Calculated properties

With r2SCAN on HSE06 geometries, we obtain for the manganese interstitial (Mn_{i}) in diamond cubic Si [Fd-3m] (q = +2, S = 5/2, approximately T_d symmetry) a spin population summed over all Mn atoms of 3.87 electrons and a spin population summed over all Si atoms of 1.13 electrons.